DFT results

crystal  space group  case  theory  remark  result
LiBaIrH6  F-43m  -  HSE06+BSE  -  Eb (lowest direct exciton) 0.971 eV; 589 nm refractive index with excitonic contributions included 2.186
NbTaW2Si2  Fmm2  -  DFT (PBEsol)  -  D(E) averaged from about 0.2 eV below to about 0.2 eV above EF 0.757 states/eV per atom; VRH shear modulus G 120.2 GPa; Young's modulus (Voigt–Reuss–Hill average) 311.1 GPa; unscreened plasma energy averaged over polarisation directions 4.272 eV; orientationally averaged ρλ figure of merit 11.10 10⁻¹⁶ Ω m²; VRH Poisson's ratio 0.294
Ti3CoPt2Ge3  R32  -  SCAN+rVV10  doubtful: it includes the strain energy of another functional's geometry  formation energy -0.9 eV/atom
GaAl4N2As3  I-4m2  -  DFT (PBEsol)  -  K0 101 GPa
Ga4AlSb5  Imm2  -  hybrid DFT (HSE06)  -  volume 29 Å³/atom
Cs2IrClBr5  I4mm  -  OFR2  -  formation energy -1.3 eV/atom
In5As3S2O  Pmm2  -  DFT (r2SCAN)  -  average nearest-neighbor distance around O (CN = 2) 1.984 Å
B2 RhAl  -  -  r2SCAN+rVV10  -  volume 13 Å³/atom
Mo2Ru4AgAl  R-3m  -3.6% strain along [0001], no Poisson relaxation  DFT (PBEsol)  -  softest optical mode frequency at q = 0 (negative if unstable) 118.1 cm-1
Hg2Cd2SeTe3  Fmm2  -  WC  -  calculated energy gap 0.0 eV
SbGa3P4  P3m1  -  DFT (PBEsol)  -  volume 22 Å³/atom
Sc2C  I41/amd  -  DFT (r2SCAN)  -  volume 17 Å³/atom